First-principles data

In experiments on Na2WO4 (Fd-3m), a = 9.108 Å (spinel). When Na2WO4 (sodium tungstate) in Fd-3m is calculated with DFT-PBEsol, the density is 5.141 g/cm³, the mean distance to the nearest neighbour is 1.965 Å, the lattice constant a is 9.122 Å and the mean distance from W to its 4 nearest neighbours is 1.796 Å.